Computed values

| Formula | Space group | System | Method | Remark | Result |
|---|---|---|---|---|---|
| GaAl₅GeBN₈ | P1 | closely spaced dopants | r²SCAN | doubtful | interaction energy of the pair (negative for attraction) -1.027 eV |
| La₄NiPt₃Sn₂ | Cm | - | vdW-DF-cx | doubtful: it includes the strain energy of another functional's geometry | energy of mixing from La2Ni2Sn and La2Pt2Sn in the Cmmm structure -6.045 meV/atom |
| K₃ScCl₆ | R3̄ | - | r2SCANh | - | calculated widest gap near the Fermi level 5.579 eV; calculated gap between filled and empty levels 5.579 eV |
| YBiO₄ | P2/c | (001)-oriented surface, 8.2 Å thick film | GGA-PBEsol | - | calculated smallest direct gap 1.228 eV |
| D011 NiAl₃ | - | lead at the aluminum position (PbAl) (3-fold site), substituted fraction x = 1/24 | PET-MAD-S 1.6 (machine-learned potential) | - | substitution energy 2.1 eV |
| SrMg2Ag2Sn2 | R-3m | - | GGA-PBEsol | - | lattice constant a 4.684 Å; lattice constant c 26.05 Å |
| Pb₇S₂Se₂Te₃ | P1̄ | - | MACE-MPA-0 (machine-learned potential) | - | lowest optical phonon at the zone centre (negative if imaginary) -31.83 cm⁻¹ |
| TiSi | Cmcm | (010)-oriented surface, 14.0 Å thick film | r²SCAN | - | density of states within about 0.2 eV of the Fermi level 0.744 states/eV per atom |
| PtNiPb₂O₆ | R3 | - | HSE12 | not the ground state | largest spin moment on one atom 1.767 μB |
| TiTe₂ | R3̄m | 2D form, 4-layer slab | rVV10 | - | density of states within about 0.2 eV of the Fermi level 0.505 states/eV per atom |
| Mg3Ge2 | P4/mbm | - | r²SCAN | - | density of states within about 0.4 eV of the Fermi level 0.269 states/eV per atom |
| ordered In₀.₄Ga₀.₆As₀.₂Sb₀.₈ | Imm2 | - | PET-OMAD-S (machine-learned potential) | - | shear modulus (Hill average) 23.60 GPa; Young's modulus (Hill average) 60.61 GPa; Poisson's ratio (Hill average) 0.284; Vickers hardness (empirical estimate) 3.564 GPa; longitudinal speed of sound in a polycrystal 3.736 km/s; transverse speed of sound in a polycrystal 2.051 km/s |